DFT results

harmonic transition-state theory on optB88-vdW//rev-vdW-DF2 run on *Al(C2H5)Cl → *Al(C2H5) + *Cl on Al3Ti(110) (Al-terminated) (remark: the same calculation in rev-vdW-DF2 missed its lab check on barriers) finished: log10 k_fwd (s⁻¹) at 200 °C = 10.2, log10 k_fwd (s⁻¹) at 300 °C = 10.7, log10 k_fwd (s⁻¹) at 400 °C = 11.0, log10 of the reverse rate constant in s⁻¹ at 300 °C, per site at unit coverages = 12.6
PBE0-D3(BJ)//ωB97X-D3(BJ) run on removal of one chlorine atom from an isolated MoCl2Br molecule to leave MoClBr (remark: not checked against measurements) finished: bond dissociation energy (BDE) at 0 K = 3.93 eV
PBE0-D3(BJ)/SMD//B3LYP-D4 run on Si–N bond cleavage in Si(OH)3-NHCH3 (a cluster model of SiCN) by H3PO4 in aqueous solution, explicit solvation by 3 further H2O, 1 mol dm⁻³ etchant, by an associative mechanism (remark: this method missed its lab check) finished: Gibbs energy change ΔG for forming the prereaction complex from the separated reactants at 25 °C = -27.7 kJ/mol, Gibbs free energy of the first transition state (Si-O bond formation) relative to the separated reactants at 25 °C = -8.3 kJ/mol, ΔGIM relative to the sum of the isolated reactants (adduct intermediate, T = 25 °C) = -38.1 kJ/mol, Gibbs free energy of TS2 (Si–N bond cleavage with H transfer) relative to the separated reactants at 25 °C = -9.5 kJ/mol, ΔG of the product complex vs. separated reactants (25 °C) = -86.7 kJ/mol
RPBE run on the fcc Ir(111) / 7 atomic planes of N-terminated WC-type TaN(0001) / fcc Ir(111) junction, listed from the bottom up, matched at 16:13:16 surface cells, strained by up to 1.8%, each crystal's close-packed rows turned from the last one's by 14° then 14°, the two leads twinned (remark: the same calculation in r2SCAN missed its lab check; an idealized interface) finished: W_adh (TaN/upper Ir) = 1.42 J/m2